Calculated properties

DFT-r2SCAN predicts that the (100) surface of PtNi6Zn2 (C2/m) (7.6 Å film) has a surface energy per unit area of 1.93 J m⁻².
HISS gives Cd<sub>2</sub>InNaS<sub>4</sub>(100) (I-42m) (15.1 Å thick film) (remark: doubtful: it includes the strain energy of another functional's geometry) a surface energy per unit area of 0.61 J m⁻².
DFT-HSE06 gives Au<sub>4</sub>Sc(001) (I4/m) (4.0 Å thick film) (remark: doubtful: it includes the strain energy of another functional's geometry) a surface energy per unit area of 1.32 J m⁻².
PET-OMAD-S (machine-learned potential) gives the (100) surface of In5P3Sb2 (C2) (19.4 Å film) a surface energy per unit area of 0.71 J m⁻².
DFT-PBEsol predicts that Ir<sub>2</sub>SiZr(001) (Cmcm) (13.8 Å thick film) has a surface energy per unit area of 3.14 J m⁻².
r2SCAN+D3(BJ) gives CeO<sub>4</sub>Sr<sub>2</sub>(100) (Pbam) (9.1 Å thick film) (remark: doubtful: it includes the strain energy of another functional's geometry) a surface energy per unit area of 1.39 J m⁻².
LDA+U gives F<sub>3</sub>KMn(100) (P2<sub>1</sub>/m) (8.8 Å thick film) (remark: not the ground state; doubtful: it includes the strain energy of another functional's geometry) a surface energy per unit area of 0.73 J m⁻².
vdW-DF2 predicts that Ga<sub>2</sub>NiSc(001) (Cmcm) (12.8 Å thick film) (remark: doubtful: it includes the strain energy of another functional's geometry) has a surface energy per unit area of 1.14 J m⁻².
MACE-MPA-0 (machine-learned potential) gives the (11-20) surface of LaNiSb (P63/mmc) (4.4 Å film) a surface energy per unit area of 0.94 J m⁻².
HSEsol+SOC gives the (101) surface of Ca2Ag (I4/mcm) (12.2 Å film) (remark: doubtful: it includes the strain energy of another functional's geometry) a surface energy per unit area of 0.59 J m⁻².
HSE12s predicts that the (010) surface of Au6Ag5Ge (C2/m) (13.0 Å film) (remark: doubtful: it includes the strain energy of another functional's geometry) has a surface energy per unit area of 0.90 J m⁻².
DFT-r2SCAN predicts that BiCu<sub>2</sub>Sn(10-10) (P-3m1) (3.7 Å thick film) has a surface energy per unit area of 0.47 J m⁻².